Calculated properties

1. BiNa2Cs (space group P63/mmc): r²SCAN+rVV10 magnetic moment 0.00 μB per atom
2. K11Nd2As3 (space group P-3m1): r²SCAN (remark: 4f moments left out) magnetic moment 0.00 μB per atom
3. Ir2TeBr5 (space group P-1): r²SCAN+D4 magnetic moment 0.00 μB per atom
4. Ga3Ta5Ti2C4 (space group Pmma): PBEsol magnetic moment 0.00 μB per atom
5. ScMnCsTe3 (space group Cmcm): r²SCAN+rVV10 magnetic moment 0.00 μB per atom
6. InPtLa (space group P-62m): r²SCAN+rVV10 magnetic moment 0.00 μB per atom
7. V3LiO4 (space group I4/mmm): r²SCAN magnetic moment 0.00 μB per atom
8. Na2Ca(OH)2S·6H2O (space group P4mm): r²SCAN+rVV10 magnetic moment 0.00 μB per atom
9. EuGe2-type CaSi2 (space group P-3m1): r²SCAN magnetic moment 0.00 μB per atom
10. tetragonal WB: PBE magnetic moment 0.00 μB per atom
11. HgBaBr2 (space group Fm-3m): r²SCAN+rVV10 magnetic moment 0.00 μB per atom
12. NaMgP (space group P4/nmm): HSE06 magnetic moment 0.00 μB per atom